Formula & Symmetry & Functional & Calculated min. direct gap [eV] & Z factor at the valence band edge & Renormalisation factor Z at the conduction-band minimum & Calculated band gap with SOC [eV] & Calculated E$_g$^dir (with SOC) [eV] \\
\hline
YNbIr$_2$Sb$_2$ & Pmn2$_1$, orthorhombic & GW (G0W0 from r2SCAN) & 1.43 & 0.77 & 0.75 & 0.83 & 1.35 \\